Within r2SCAN, CaIrAl4 intermetallic [Pmma, no. 51] is found to have an Ir quadrupolar coupling magnitude of 133 MHz and a highest Ir NQR frequency of 69.9 MHz. Within r2SCAN, Mo2Ni6Ir intermetallic [Fmmm, no. 69] is found to have an Ir quadrupolar coupling magnitude of 33.9 MHz and a highest Ir NQR frequency of 17.1 MHz. Within r2SCAN, Ti2Pd6Au [C2/m] is found to have an Au quadrupolar coupling magnitude of 294 MHz and a highest Au NQR frequency of 150 MHz. Within r2SCAN, NiIrSi2 [Pmc21] is found to have an Ir quadrupolar coupling magnitude of 362 MHz and a highest Ir NQR frequency of 183 MHz. Within r2SCAN, BaAuSn2 intermetallic [Cmcm, no. 63] is found to have an Au quadrupolar coupling magnitude of 104 MHz and a highest Au NQR frequency of 57.4 MHz. Sc2Au2Zn [P4/mbm] was studied in r2SCAN, where its Au quadrupolar coupling magnitude equals 266 MHz and its highest Au NQR frequency equals 138 MHz. Mg8Ir2Au intermetallic [C2/m, no. 12] was studied in r2SCAN, where its Au quadrupolar coupling magnitude equals 211 MHz and its highest Au NQR frequency equals 121 MHz. Within r2SCAN, La2PdAu [P21/m] is found to have an Au quadrupolar coupling magnitude of 235 MHz and a highest Au NQR frequency of 117 MHz.